Calculated properties

rev-vdW-DF2 gives a neutral Ge vacancy (site 2 of 5) in triclinic ordered Sn0.3125Ge0.3125Si0.375 in P1 (32-atom cell, from the pure elements) (remark: doubtful: it includes the strain energy of another functional's geometry) a formation enthalpy of 0.26 eV.
rVV10 predicts that a neutral Se-on-W antisite (site 3 of 3) in hexagonal ordered WSe0.5Te1.5 in P-6m2 (48-atom cell, from the pure elements) has a formation enthalpy of 1.92 eV.